Simulation summary

Q: What does PBEsol ΔSCF on r²SCAN+rVV10 geometries give for an O atom (bonded to C, and to Hf of the surface) of intact adsorbed CO2 on pristine (001) facet of m-HfO2 (adsorbed at a surface density of 0.95 × 10¹⁴ per cm²) (remark: its lab check passed, but had no case like this; the surface is metastable, as it has a lower form)?
A: The core-level O 1s binding energy (from the vacuum level of the adsorbate-free surface, calibrated to one measured line) is 538.04 eV and the core-level O 1s binding-energy shift (relative to the substrate's own line) is 1.86 eV.

Task: estimate the PBEsol ΔSCF on r²SCAN+rVV10 geometries result for a surface O atom (bonded to Si, and to V of the adsorbate; 0.4 Å below the adsorbate-free surface's top heavy atom) beside the adsorbed product of the step O-VCl3* + H2O + H2O → O-VCl2(OH)* + HCl + H2O (earlier: VCl4 binds at O-H and loses Cl as HCl) on α-cristobalite SiO2(101) with 4.9 Q³ silanols/nm² (adsorbed at a surface density of 0.61 × 10¹⁴ per cm²) (remark: its lab check passed, but had no case like this; the product may have lower forms).
Answer: core-level O 1s binding energy (from the vacuum level of the adsorbate-free surface, calibrated to one measured line) 537.75 eV and core-level O 1s binding-energy shift (relative to the substrate's own line) -0.19 eV